Formula  Space group  Case  Functional  Result
CaZnPb intermetallic  -  (10-10)-oriented film, about 12 Å thick, with Ga for the outermost Zn  DFT-HSE06  calculated bandgap 0.0 eV
Cu2GeTe3  Fdd2  -  r²SCAN+SOC  mean density of states in a window of roughly ±0.4 eV centred on EF 0.219 states/eV per atom
francium platinum hydride Fr2PtH2  I4/mmm  -  r²SCAN+SOC  effective mass of electrons 0.35 m₀
manganese silver sulfide MnAg3S4  I-42m  (100) face, 5.6 Å film  SevenNet-0 (machine-learned potential)  specific surface energy 0.2 J/m^2